MoSTe in Cm, +1.5% uniaxial strain along [010]
functional: rVV10
atomic volume: 23.0 Å³ per atom

Ta3Ru in Immm
functional: HSE
atomic volume: 16.7 Å³ per atom

TiNb2AlC3 in R3m
functional: MACE-MPA-0 (machine-learned potential)
remark: doubtful: the cell is unstable against strain in DFT
bulk elastic modulus: 185 GPa

Al2NP in R3m, -3% biaxial strain in the (0001) plane
functional: HSE
calculated Eg: 0.00 eV

hafnium silicate in I41/amd
functional: HSE06+BSE
lowest direct exciton binding energy: 0.999 eV
lowest optically allowed excitonic transition energy: 6.639 eV
real part of the complex refractive index at 589 nm with excitonic effects: 1.987

scandium arsenate in Cmmm
functional: DSH
calculated minimum direct band gap: 3.957 eV

Ga4P3As in P3m1, +0.5% biaxial strain in the (11-20) plane
functional: SCAN+rVV10
energy difference ΔE with respect to the unstrained lattice: 0.979 meV per atom
half-trace of the in-plane stress tensor (compression negative): 0.985 GPa

nickel germanide in P4/nmm, -1.5% biaxial strain in the (110) plane
functional: r²SCAN
strain perpendicular to the (110) plane: 0.943 %